DFT results

LaCu$_{2}$ in P6/mmm, hexagonal, at p = 3 GPa by DFT (PBE) → wavenumber of the lowest-lying optical phonon at the Brillouin zone centre (negative if imaginary) 118.2 cm-1
Ta$_{3}$Mo$_{3}$N$_{4}$ in P4mm, tetragonal by DFT (PBE) → wavenumber of the lowest-lying optical phonon at the Brillouin zone centre (negative if imaginary) 74.20 cm-1
SnSi$_{7}$ in Amm2, orthorhombic, biaxial ε$_{∥}$ = -1%, (001) plane by GFN1-xTB (tight binding) → wavenumber of the lowest-lying optical phonon at the Brillouin zone centre (negative if imaginary) 43.72 cm-1
AgCu2Al in Fm-3m by DFT (PBEsol) → wavenumber of the lowest-lying optical phonon at the Brillouin zone centre (negative if imaginary) 148.4 cm-1
Mg$_{2}$SSe in R3m, rhombohedral by DFT (PBEsol) → wavenumber of the lowest-lying optical phonon at the Brillouin zone centre (negative if imaginary) 41.69 cm-1, one-third of the trace of the high-frequency dielectric tensor 4.465, polarization-averaged long-wavelength refractive index 2.113, Δn (n$_{e}$ − n$_{o}$) 0.010
zinc-blende HgSe in F-43m, +2.4% biaxial strain in the (111) plane, other dimensions held by DFT-LDA → wavenumber of the lowest-lying optical phonon at the Brillouin zone centre (negative if imaginary) 120.9 cm-1
AlH$_{3}$ in R$\bar{3}$c, rhombohedral, biaxially strained by -2.4% in the (0001) plane, cell otherwise fixed by DFT (PBEsol) → wavenumber of the lowest-lying optical phonon at the Brillouin zone centre (negative if imaginary) 282.0 cm-1
MgZnO$_{2}$ in C2/m, monoclinic by DFT (PBEsol) → wavenumber of the lowest-lying optical phonon at the Brillouin zone centre (negative if imaginary) 146.9 cm-1, one-third of the trace of the high-frequency dielectric tensor 4.140, polarization-averaged long-wavelength refractive index 2.035
Ag$_{2}$AlGaSe$_{4}$ in I$\bar{4}$, tetragonal by PET-OMAD-S+D3(BJ) (machine-learned potential) → wavenumber of the lowest-lying optical phonon at the Brillouin zone centre (negative if imaginary) 12.66 cm-1
MgB$_{2}$HfO$_{6}$ in R$\bar{3}$, rhombohedral by DFT (PBEsol) → wavenumber of the lowest-lying optical phonon at the Brillouin zone centre (negative if imaginary) 163.6 cm-1, one-third of the trace of the high-frequency dielectric tensor 3.507, polarization-averaged long-wavelength refractive index 1.873, Δn (n$_{e}$ − n$_{o}$) -0.133
In$_{3}$Ga$_{3}$PAs$_{5}$ in Pmm2, orthorhombic by PET-OMat-S (machine-learned potential) → wavenumber of the lowest-lying optical phonon at the Brillouin zone centre (negative if imaginary) 42.70 cm-1
B3NP2 in Imm2 by PET-OMAD-S (machine-learned potential) → wavenumber of the lowest-lying optical phonon at the Brillouin zone centre (negative if imaginary) 283.3 cm-1
Ba$_{2}$ZrTiO$_{6}$ in P4/mmm, tetragonal by DFT (PBE) → wavenumber of the lowest-lying optical phonon at the Brillouin zone centre (negative if imaginary) -334.3 cm-1
Cd$_{2}$SSe in P4/nmm, tetragonal, at p = 1.5 GPa by rVV10 → wavenumber of the lowest-lying optical phonon at the Brillouin zone centre (negative if imaginary) 39.97 cm-1
PbHfO$_{2}$S in P4/mmm, tetragonal, at p = 12 GPa by DFT (PBE) → wavenumber of the lowest-lying optical phonon at the Brillouin zone centre (negative if imaginary) -182.7 cm-1
α-LiAlO$_{2}$ in R$\bar{3}$m, rhombohedral, biaxial ε$_{∥}$ = +1%, (0001) plane by DFT (PBEsol) → wavenumber of the lowest-lying optical phonon at the Brillouin zone centre (negative if imaginary) 247.8 cm-1, one-third of the trace of the high-frequency dielectric tensor 3.130
NbSi5C6 in P3m1 by GFN1-xTB (tight binding) → wavenumber of the lowest-lying optical phonon at the Brillouin zone centre (negative if imaginary) 76.31 cm-1
Sn$_{2}$Ge$_{7}$Pb$_{3}$ in P3m1, trigonal by MACE-MPA-0 (machine-learned potential) → wavenumber of the lowest-lying optical phonon at the Brillouin zone centre (negative if imaginary) 17.18 cm-1
LaTaO$_{4}$ in Pmn2$_{1}$, orthorhombic by SevenNet-0 (machine-learned potential) → wavenumber of the lowest-lying optical phonon at the Brillouin zone centre (negative if imaginary) -45.99 cm-1
HfSiO$_{4}$ in F$\bar{4}$3m, cubic, uniaxial [111] strain of -3.6% by DFT (PBEsol) → wavenumber of the lowest-lying optical phonon at the Brillouin zone centre (negative if imaginary) -46.11 cm-1, one-third of the trace of the high-frequency dielectric tensor 2.246 [measured: unstrained HfSiO4 (phase not stated): electronic permittivity = 3.8]
HfZrTi$_{2}$O$_{8}$ in Cmm2, orthorhombic, uniaxial [100] strain of -1% by r2SCAN meta-GGA → wavenumber of the lowest-lying optical phonon at the Brillouin zone centre (negative if imaginary) -48.63 cm-1
SnZnO$_{2}$ in P3m1, trigonal by DFT (PBEsol) → wavenumber of the lowest-lying optical phonon at the Brillouin zone centre (negative if imaginary) 52.54 cm-1
Pb$_{2}$GeSi in C222, orthorhombic by PET-MAD-S 1.6 (machine-learned potential) → wavenumber of the lowest-lying optical phonon at the Brillouin zone centre (negative if imaginary) 14.68 cm-1
Zr2WMoS8 in P3m1 by GFN1-xTB (tight binding) (remark: doubtful: it relaxed to a cell whose proportions differ from the given one's by over 8%) → wavenumber of the lowest-lying optical phonon at the Brillouin zone centre (negative if imaginary) 15.42 cm-1
Ca2BiTaO6 in I4/m by SevenNet-0 (machine-learned potential) → wavenumber of the lowest-lying optical phonon at the Brillouin zone centre (negative if imaginary) -195.4 cm-1
SnHf$_{6}$Ge$_{7}$ in C2/m, monoclinic by PET-OMat-S (machine-learned potential) (remark: doubtful: it relaxed to a cell whose proportions differ from the given one's by over 8%) → wavenumber of the lowest-lying optical phonon at the Brillouin zone centre (negative if imaginary) 18.38 cm-1
In$_{2}$GaAs$_{3}$ in Imm2, orthorhombic by revPBE → wavenumber of the lowest-lying optical phonon at the Brillouin zone centre (negative if imaginary) 53.22 cm-1
AlSb, uniaxial [110] strain of +0.8% by PBE+D3(BJ) → wavenumber of the lowest-lying optical phonon at the Brillouin zone centre (negative if imaginary) 315.4 cm-1
PdCo3 in Pmmm by PET-OMat-S (machine-learned potential) → wavenumber of the lowest-lying optical phonon at the Brillouin zone centre (negative if imaginary) 116.2 cm-1
CrB-type CaSi, at p = 2 GPa by PET-OMat-S (machine-learned potential) → wavenumber of the lowest-lying optical phonon at the Brillouin zone centre (negative if imaginary) 156.9 cm-1
PtSe, 2D slab, in the unit cell of PtTe by SevenNet-0 (machine-learned potential) → wavenumber of the lowest-lying optical phonon at the Brillouin zone centre (negative if imaginary) 54.19 cm-1
trigonal Te in P3121 by PBE+D3 → wavenumber of the lowest-lying optical phonon at the Brillouin zone centre (negative if imaginary) 92.69 cm-1